DFT results

Within harmonic transition-state theory on r²SCAN+rVV10//rev-vdW-DF2, the CH₃CH(CH₃)OH* → CH₃CH(CH₂)OH* + H* step on the (111) facet of Rh precovered with 1.3 hfac per nm² (1.57 nm² cell, hfac: hexafluoroacetylacetonate) (remark: the same calculation in rev-vdW-DF2 missed its lab check on clean surfaces' barriers; any barrier to entering the layer is left out; the slab's lower magnetic state isn't used; may be too fast, as any rise to the separated fragments isn't counted) is found to have a log10 of the unblocked reaction probability per gas-surface encounter at 300 °C (no blocking by the layer) of 0.0.
the splitting of W(C₆H₆)₂* into W(C₆H₆)* and C₆H₆* on the tetragonal WSi₂(112) surface with silicon as the outermost layer was studied in harmonic transition-state theory on r²SCAN+rVV10//rev-vdW-DF2 (remark: the same calculation in rev-vdW-DF2 missed its lab check on barriers; the path may rise further; the barrier may be far too high, as the path may not begin at the reactant's lowest pose; only an estimate, as no saddle converged), where its base-10 logarithm of the reactive sticking coefficient at 300 °C equals -10.4.
Within harmonic transition-state theory on r²SCAN+rVV10//rev-vdW-DF2, the reaction (CH3)2NNH2* → N(CH3)2* + NH2* on Ru(0001) precovered with 9.8 O per nm² (1.02 nm² cell) (remark: the same calculation in rev-vdW-DF2 missed its lab check on clean surfaces' barriers; any barrier to entering the layer is left out; may be too fast, as any rise to the separated fragments isn't counted) is found to have a log10 of the unblocked reaction probability per gas-surface encounter at 300 °C (no blocking by the layer) of 0.0.
Within harmonic transition-state theory on RPBE//rev-vdW-DF2, HCOOH* → HCO* + OH* on CH₂CHCHCH₂/Mo(110) (CH₂CHCHCH₂ precoverage = 1.8 nm⁻²) (simulation cell of 1.12 nm² in the surface plane) (remark: the layer has a lower arrangement that the search missed; any barrier to entering the layer is left out) is found to have a log10 of the unblocked reaction probability per gas-surface encounter at 300 °C (no blocking by the layer) of -1.2.
Within harmonic transition-state theory on RPBE//rev-vdW-DF2, TaF₅* → TaF₄* + F* on Si-terminated TaSi₂(101̄2) with 15.7 F nm⁻² preadsorbed (simulation cell of 1.53 nm² in the surface plane) (remark: the layer has a lower arrangement that the search missed; the surface itself rearranges; counts from the reactant's rearranged layer; the search may have missed a lower arrangement of the layer; may include a further rebuilding of the surface; any barrier to entering the layer is left out; may be too fast, as any rise to the separated fragments isn't counted) is found to have a log10 of the unblocked reaction probability per gas-surface encounter at 300 °C (no blocking by the layer) of -14.2.
Si₃H₈* → SiH₃SiH₂SiH₂* + H* over Si-terminated tetragonal MoSi₂(112) in the presence of 4.0 PF₃ per nm² (simulation cell of 1.24 nm² in the surface plane) was studied in harmonic transition-state theory on RPBE//rev-vdW-DF2 (remark: the layer has a lower arrangement that the search missed; the surface itself rearranges; counts from the reactant's rearranged layer; the top may be too high, as its layer is in a higher form than the reactant's; the search may have missed a lower arrangement of the layer), where its log10 of the unblocked reaction probability per gas-surface encounter at 300 °C (no blocking by the layer) equals -11.6.
the surface reaction SiH₃Cl* → SiH₃* + Cl* on silicon-terminated NbSi₂(101̄2) precovered with 3.9 N(CH₃)₂/nm² (simulation cell of 1.53 nm² in the surface plane) was studied in harmonic transition-state theory on r²SCAN+rVV10//rev-vdW-DF2 (remark: the same calculation in rev-vdW-DF2 missed its lab check on clean surfaces' barriers; the layer rearranges into a higher form than its reference, and a lower one may exist; any barrier to entering the layer is left out; only an estimate, as no saddle converged), where its log10 of the unblocked reaction probability per gas-surface encounter at 300 °C (no blocking by the layer) equals -2.6.
Within harmonic transition-state theory on RPBE//rev-vdW-DF2, the reaction Ti(N(CH3)2)3(Cp)* → Ti(cyclo[CCHCHCHCH])(N(CH3)2)3* + H* on Si-terminated C54-TiSi2(111) precovered with 8.8 Si per nm² (1.82 nm² cell) (remark: the search may have missed a lower arrangement of the layer; the barrier may be too low, as DFT didn't follow the whole path; may be too fast, as any rise to the separated fragments isn't counted) is found to have a base-10 logarithm of the reactive sticking coefficient at 300 °C of -22.9.